RPBE//PBE0-D3(BJ) run on gas-phase reaction Mo(acac)3 → Mo(acac)2(CH3) + CH3C(O)CHCO, acac: acetylacetonate (remark: not checked against measurements) finished: reaction enthalpy at 298 K = 233.0 kJ/mol
harmonic transition-state theory on optB88-vdW//rev-vdW-DF2 run on surface reaction SiF4_ads → SiF3_ads + F_ads on single-crystal Ir(211) (remark: the same calculation in rev-vdW-DF2 missed its lab check on barriers) finished: log10 of the forward rate constant in s⁻¹ (200 °C) = 4.0, log10 of the forward rate constant in s⁻¹ (300 °C) = 5.4, log10 of the forward rate constant in s⁻¹ (400 °C) = 6.3, log10 of the backward rate constant in s⁻¹ (300 °C, per site at unit coverages) = 4.4, log10 of the reaction probability per collision from the gas (300 °C) = -6.8
optB88-vdW//rev-vdW-DF2 run on dissociation of SiIN(C(CH3)(NCH3))(CH3)* into SiN(C(CH3)(NCH3))(CH3)* and I* on the Si-terminated (011) surface of MnP-type RhSi (axes b < a < c) (remark: the same calculation in rev-vdW-DF2 missed its lab check) finished: activation barrier from the adsorbed reactant = 0.28 eV
r2SCAN+rVV10 run on a 3-atom Ru cluster on Si(111), with one CH3 on each top Si atom, lowest form found, unreacted with the surface (remark: this method missed its lab check; may include a change of the surface itself; an atom lies within the surface; includes the cost of raising sunken adatoms to the surface; a much lower form may have been missed; rests on an intact structure that is metastable against reacting with the surface) finished: energy to detach one atom as an isolated adatom = -0.70 eV
r2SCAN with semicore states run on amorphous In-Ga-Zn-O (In:Ga:Zn = 2:3:1), O atom (bonded to 1 In and 2 Ga at 1.85 to 2.14 Å) (the lower in coupling of 2 such), pristine structure from quench run 2 (remark: such values missed their lab check; a learned potential made the glass) finished: quadrupole coupling C_Q of ¹⁷O = 3.46 MHz
a collision-limit estimate on r2SCAN-D4//PBE0-D3(BJ) run on gas-phase reaction TaF2Cl3 → TaF2Cl2 + Cl (remark: not checked against measurements) finished: log10 of an upper bound on the high-pressure rate constant in s⁻¹ (200 °C) = -26.5, log10 of an upper bound on the high-pressure rate constant in s⁻¹ (300 °C) = -18.8, log10 of an upper bound on the high-pressure rate constant in s⁻¹ (400 °C) = -13.3
r2SCAN ΔSCF on r2SCAN+rVV10 geometries run on amorphous InGaZnO4 surface at a coverage of 6.9 OH per nm², F atom (bonded to C; one of 2 alike) of intact adsorbed CF2, surface concentration Γ = 0.86 nm⁻² (remark: its lab check passed, but had no case like this; one small patch, and a learned potential made the glass; the surface is metastable, as it has a lower form; a bond of the surface opens) finished: core-level F 1s binding energy (from the vacuum level of the adsorbate-free surface, calibrated to one measured line) = 691.30 eV
binary-encounter-Bethe (BEB) theory on Hartree-Fock orbitals with an ωB97M-V threshold run on gaseous ScF3, name: scandium trifluoride (remark: not checked against measurements; Hartree-Fock's electronic state may differ from DFT's) finished: electron-impact ionization rate coefficient (Maxwellian electrons, kT = 2 eV) = 1.1e-17 m³/s, electron-impact ionization rate coefficient (Maxwellian electrons, kT = 3 eV) = 2.2e-16 m³/s, electron-impact ionization rate coefficient (Maxwellian electrons, kT = 5 eV) = 2.7e-15 m³/s, electron-impact ionization rate coefficient (Maxwellian electrons, kT = 10 eV) = 2.3e-14 m³/s
r2SCAN run on Mg-doped tetragonal (P42/nmc) HfO2 with Mg on 3.12% of cation sites and compensating vacancies on 1.56% of O sites, polar-phase (001) in-plane lattice, ε∥ = -3%, this phase in its lowest-energy epitaxial orientation, single quasirandom Hf31MgO63 supercell (remark: the same calculation in r2SCAN+rVV10 missed its lab check; the tetragonal cell is distorted, and is tetragonal only on average) finished: mean static permittivity (at fixed strain) = 29.4, static permittivity normal to the film (at fixed strain, with its fourfold axis along the film's normal) = 18.1, lowest principal static permittivity (at fixed strain) = 18.1, middle principal static permittivity (at fixed strain) = 28.7, highest principal static permittivity (at fixed strain) = 41.3
r2SCAN+rVV10 run on MeOH adsorbed on Ru(0001), with a full layer of H in fcc hollows, coverage 0.99 per nm², intact finished: shortest nonbonded distance from adsorbate O to surface Ru = 3.01 Å, largest change in C-O bond length on adsorption = 0.004 Å, largest change in O-H bond length on adsorption = 0.003 Å, largest change in C-H bond length on adsorption = 0.001 Å
LAK on r2SCAN geometries run on amorphous In-Ga-Zn-O (In:Ga:Zn = 1:1:4), O atom (bonded to 4 Zn; 2.82 Å from the defect) at an O vacancy (charge 0; the missing O was bonded to 1 In, 1 Ga and 2 Zn; nearest metals Ga at 1.6 Å, Zn at 1.7 Å, In at 2.4 Å, Zn at 2.6 Å and Zn at 3.3 Å) (remark: such values missed their lab check; a learned potential made the glass) finished: quadrupole coupling C_Q of ¹⁷O = -2.60 MHz
r2SCAN + Landauer transport run on Ta at the Σ11 (113)[1-10] symmetric tilt grain boundary in bcc Mo, substituting for Mo, 3.04 solute atoms per nm² (remark: this method missed its lab check on pure metals' clean boundaries; may not be converged) finished: specific resistance added to the clean boundary's = -0.021 fΩ m², specific resistance = 0.837 fΩ m², mean electron reflection probability = 50.5 %, Landauer conductance per area = 0.6036 ×10¹⁵ S/m²
r2SCAN+rVV10 run on H-covered InP(001)-2×2, reaction P2(g) → P2* (adsorption of a growth species), one H on each dimer, 1.39 nm² cell (remark: not checked against measurements) finished: adsorption energy (negative if bound) = -0.82 eV
r2SCAN-D4/SMD//B3LYP-D4 run on aqueous Si(OH)2F-OSi(OH)3 + H3PO4 + H3O⁺ reaction (Si–O cleavage, SiO2 cluster model), microsolvated by 3 additional H2O, c(preassociated etchant) = 1 mol/L, associative path (remark: this method missed its lab check) finished: Gibbs energy of the product complex relative to the separated reactants (25 °C) = 20.5 kJ/mol
r2SCAN+rVV10 run on clean GaN(11-20) surface, neutral Mg atom on Ga's site, 1.14 nm² surface cell (remark: this method missed its lab check; may include the trapping of the dopant's carrier) finished: segregation energy from the fifth atomic layer to the top atomic layer (negative if favourable) = -0.75 eV, segregation energy from the fifth atomic layer to the second atomic layer (negative if favourable) = -0.13 eV, segregation energy from the fifth atomic layer to the third atomic layer (negative if favourable) = -0.12 eV, segregation energy from the fifth atomic layer to the fourth atomic layer (negative if favourable) = 0.02 eV
ωB97M-V/SMD//B3LYP-D4 with 12 explicit outer waters run on aqueous C5HF6O2⁻, singlet; ligand, in any protonation state: hexafluoroacetylacetonate finished: mean total intrinsic atomic orbital charge on the outer waters = -0.22 e